First-principles data

Ca₃MoO₆ (R3, #146) by r2SCAN => volume 13 Å³/atom
InGaPSb (R3m), +2.4% uniaxial strain along [0001] by optB88-vdW => volume 29 Å³/atom
V₄C₂SSe (P6̄m2, #187) by r2SCAN => volume 12 Å³/atom
Sc4GaN5 (R-3m) by CAM-B3LYP => volume 11 Å³/atom